* HfSTe [P3m1, No. 156], two-dimensional crystal, 2-layer: rVV10 cleaving energy 0.41 J/m^2
* Bi3SbS2Te4 [Pm, No. 6], two-dimensional crystal, layer count 1: PET-OMAD-S+D3(BJ) (machine-learned potential) cleaving energy 0.69 J/m^2
* HgTeSe2 [C2/m, No. 12], two-dimensional crystal, 5-layer: r2SCAN+D3(BJ) cleaving energy 0.54 J/m^2
* ZrTe3 (zirconium tritelluride) [P21/m, No. 11], two-dimensional crystal, 3-layer: r2SCAN+D3(BJ) (remark: doubtful) cleaving energy 0.35 J/m^2